crystal	symmetry	system	functional	remark	log10 of the solubility in O atoms per host atom (100 °C)	log10 of the solubility in O atoms per host atom (400 °C)	log10 of the solubility in O atoms per host atom (800 °C)
Ti	P63/mmc, No. 194	oxygen in an interstitial position, under 1 bar each of H2O and H2, if no compound forms	PBEsol on rescaled r2SCAN geometries	the same calculation in r2SCAN missed its lab check on heats of solution; beyond the dilute limit, so only a formal value	43.5	23.1	13.9
W	Pm-3n, No. 223	bound vacancy–oxygen pair, the lowest of the inequivalent W sites, vacancies in equilibrium, under 1 bar of O2, if no compound forms	r²SCAN	not checked against measurements	-27.0	-16.8	-12.0
Hf	P63/mmc	O trapped at a vacancy, vacancies in equilibrium, under 1 bar each of H2O and H2, if no compound forms	r2SCAN+rVV10 on rescaled r2SCAN geometries	not checked against measurements; a site further from the vacancy may bind it more; beyond the dilute limit, so only a formal value	15.6	8.1	4.8
C1 Ta1	Fm-3m, No. 225	oxygen in an interstitial position, under 1 bar of O2, if no compound forms	r²SCAN	not checked against measurements	-31.9	-19.6	-13.9
Pd2 Si1	P-62m, No. 189	oxygen in an interstitial position, under 1 bar each of H2O and H2, if no compound forms	r²SCAN	not checked against measurements	-24.7	-14.3	-9.3
Ta	Im-3m, No. 229	oxygen in an interstitial position, under 1 bar each of H2O and H2, if no compound forms	PBEsol on rescaled r2SCAN geometries	the same calculation in r2SCAN missed its lab check on heats of solution; beyond the dilute limit, so only a formal value	16.6	8.5	4.9
Ag	Fm-3m, No. 225	bound vacancy–oxygen pair, vacancies in equilibrium, under 1 bar of O2, if no compound forms	r2SCAN+rVV10 on rescaled r2SCAN geometries	not checked against measurements	-8.9	-6.3	-5.0
Al1 Mo3	Pm-3n, No. 223	oxygen in an interstitial position, under 1 bar each of H2O and H2, if no compound forms	PBEsol on rescaled r2SCAN geometries	not checked against measurements	-34.5	-19.8	-12.8
Ti2AlC	P63/mmc	interstitial O, under 1 bar each of H2O and H2, if no compound forms	r2SCAN+rVV10 on rescaled r2SCAN geometries	not checked against measurements; beyond the dilute limit, so only a formal value	22.6	11.4	6.3
RuAl	Pm-3m	interstitial O, under 1 bar of O2, if no compound forms	PBEsol on rescaled r2SCAN geometries	not checked against measurements; beyond the dilute limit, so only a formal value	5.6	1.1	-1.0
Ni	Fm-3m, No. 225	oxygen in an interstitial position, ferromagnetic, under 1 bar each of H2O and H2, if no compound forms	r2SCAN on rescaled RPBE geometries	the same calculation in RPBE missed its lab check on heats of solution; this functional tends to overestimate metals' moments	-41.9	-24.1	-15.7
Ni3Al	Pm-3m	interstitial O, under 1 bar of O2, if no compound forms	RPBE on rescaled r2SCAN geometries	not checked against measurements; run without spin, though r2SCAN would give the crystal moments	-5.4	-5.2	-5.0
Si2 Ti1	Cmcm, No. 63	oxygen in an interstitial position, under 1 bar of O2, if no compound forms	RPBE on rescaled r2SCAN geometries	not checked against measurements	-2.3	-3.5	-4.0
Al3 Sc1	Pm-3m, No. 221	oxygen in an interstitial position, under 1 bar each of H2O and H2, if no compound forms	RPBE on rescaled r2SCAN geometries	not checked against measurements; beyond the dilute limit, so only a formal value	2.2	0.4	-0.3
Ru2Al3	I4/mmm	interstitial O, under 1 bar each of H2O and H2, if no compound forms	r²SCAN	not checked against measurements	-17.3	-10.4	-7.1
Ru1 Si1	Pm-3m, No. 221	oxygen in an interstitial position, under 1 bar each of H2O and H2, if no compound forms	r2SCAN+rVV10 on rescaled r2SCAN geometries	not checked against measurements	-54.6	-30.8	-19.6
N1 Ti2	P42/mnm, No. 136	oxygen in an interstitial position, under 1 bar of O2, if no compound forms	r²SCAN	not checked against measurements; beyond the dilute limit, so only a formal value	53.2	27.4	15.5
Al3 Nb1	I4/mmm, No. 139	oxygen in an interstitial position, under 1 bar each of H2O and H2, if no compound forms	RPBE on rescaled r2SCAN geometries	not checked against measurements	-17.0	-10.3	-7.0
Al	Fm-3m, No. 225	oxygen in an interstitial position, under 1 bar each of H2O and H2, if no compound forms	RPBE on rescaled r2SCAN geometries	the same calculation in r2SCAN missed its lab check on heats of solution; beyond the dilute limit, so only a formal value	8.2	3.7	1.8